Computed values

When Mg3Sc2Rh [P4/mmm] is calculated with DFT (LDA), the E_form is -0.36 eV atom⁻¹.

When AlB3P4 [Cm] is calculated with DFT-r2SCAN, the unit cell dimension a is 11.22 angstrom, the b-axis lattice constant is 3.347 angstrom, the cell length c is 5.920 angstrom, the calculated density is 2.776 g/cm³, the average distance from each atom to its closest neighbor is 2.013 angstrom and the conventional unit cell angle β is 99.44 °.

We ran PET-MAD-S 1.6+D3(BJ) (machine-learned potential) on CH5NO2 [Pc] (remark: without LO-TO splitting) and found that its ω_max(Γ) is 3243 cm-1.

When HgTe [F-43m] (-0.5% uniaxial strain along [110]) is calculated with DFT-PBEsol (remark: doubtful: the differences between the cells may be largely numerical noise or rounding), the directionally averaged lattice thermal conductivity κ_L at 300 K is 2.222 W/(m·K) and the isotopically pure lattice thermal conductivity κ_pure at 300 K, averaged over x, y and z is 2.232 W/(m·K). Measurements on unstrained HgTe (sphalerite, F-43m) find a thermal conductivity of 2 W/(m K) (300 K).